DFT results

Crystal; System; Method; Remark; Vertical transition energy for radiative hole capture, initial charge state -2 [eV]
baddeleyite-type hafnium oxide; titanium interstitial defect (Ti_i), net spin 1 μB at charge -1 and 0 μB at charge -2; HSE06 hybrid DFT; "the host also self-traps holes; such energies were too low in their lab check"; 4.82